Computed values

Li2IrO3 (P-1) was studied in r2SCAN, where its SOC-corrected cohesive energy equals 4.58 eV/atom.